Computed values

* Cu/Co$_{1}$/Ni$_{3}$/Co$_{1}$/Rh$_{1}$/Zn$_{2}$ (ε = +2%): PBEsol elastic energy E$_{el}$ of the magnetic film plus cap 1.19 J m⁻²
* Pt/Co$_{3}$/Rh$_{1}$/Zn$_{1}$ stack under −2% strain: PBEsol elastic energy E$_{el}$ of the magnetic film plus cap 1.97 J m⁻²